DFT results

compound, space group, method, remark, ratio of bulk modulus to shear modulus, speed of sound (longitudinal) [km s⁻¹], shear sound velocity [km s⁻¹], vm [km s⁻¹], ΘD [K], lower limit of lattice thermal conductivity [W/m·K]
CaZnPb, P6_3/mmc, r2SCAN, "metallic, and in good metals electrons carry most of the heat", 1.48, 3.42, 2.04, 2.26, 227, 0.47